formula & case & functional & remark & result \\
\hline
Mn diffusion along the Σ5 (310)[001] symmetric tilt grain boundary in fcc Cu & - & r2SCAN & this method missed its lab check & energy penalty for substitutional occupancy by Mn relative to its most stable state there 0.00 eV; ΔE(Mn_Cu–V_Cu) vs. the lowest-energy Mn configuration there 0.70 eV; Mn interstitial(cy) energy relative to the Mn ground-state configuration there 0.28 eV \\
gaseous Co(MeCp)(C4H6) & name: (butadiene)(methylcyclopentadienyl)cobalt & ωB97X-D3(BJ) & - & zero-point energy correction 5.523 eV \\
CF₃ precursor or reactant on an unpassivated monoclinic ZrO₂(1̄11) surface & coverage 0.75 per nm², reacted: split into CF (on O) and 2 × F (on Zr), 2 C-F bonds opened & ωB97M-V//r2SCAN+rVV10 & not checked against measurements; other products may be lower & reactive adsorption energy E_ads vs. gas-phase adsorbate (more negative = stronger binding) -3.10 eV \\
initially bare Si(111)-(2×2) adatom–rest-atom surface after adsorption of 7.8 HCl per nm² & A = 1.53 nm² per surface cell & HSE06//r2SCAN+rVV10 & a rebuilt layer, which a real surface needn't reach; r2SCAN+rVV10 missed its lab check on level shifts & ΔV_vac relative to the unmodified surface, referenced to the bulk-like potential in the slab interior 0.77 eV \\
the reaction Pt(CH3)2(CO)2(g) + 5/3 O3(g) → Pt(s) + 2/3 CO2(g) + 2 CO(g) + 5/3 O2(g) + 4/3 CH4(g) + 1/3 H2O(g) & - & rev-vdW-DF2 & this method missed its lab check, putting depositions too far uphill & reaction energy (electronic) -5.69 eV; ΔrG at 200 °C, pi = 1 bar for every gas -7.79 eV; ΔrG at 300 °C, pi = 1 bar for every gas -8.21 eV; ΔrG at 400 °C, pi = 1 bar for every gas -8.62 eV \\
RuCp2 adsorbed on hydroxylated tetragonal SrTiO3(001), SrO-ended, with 3.3 OH that bridge two Sr and 3.3 lattice OH per nm² & non-dissociative adsorption, θ = 0.83 nm⁻² & rev-vdW-DF2//r2SCAN+rVV10 & not checked against measurements; the real surface's reconstruction is left out; the surface is metastable, as it has a lower form & E_ads (negative for stable adsorption) -0.64 eV \\
Si₃H₈ adsorbed on Si-terminated CoSi₂(111) precovered with 1.3 iPr-amd per nm² & 1.49 nm² cell, iPr-amd: N,N'-diisopropylacetamidinate & r2SCAN+rVV10//rev-vdW-DF2 & the same calculation in rev-vdW-DF2 missed its lab check on clean surfaces & adsorption energy (negative values indicate binding) -0.39 eV \\
Si₂Cl₆* → SiCl₂SiCl₃* + Cl* on Co/Si-terminated CoSi(100) with 1.9 Cp/nm² preadsorbed & lateral cell area: 1.56 nm² & harmonic transition-state theory on RPBE//rev-vdW-DF2 & may be too fast, as any rise to the separated fragments isn't counted; the reactant is unbound in this method, so this means little & 200 °C forward rate constant, log10(k/s⁻¹) 12.3; 300 °C forward rate constant, log10(k/s⁻¹) 12.4; 400 °C forward rate constant, log10(k/s⁻¹) 12.4 \\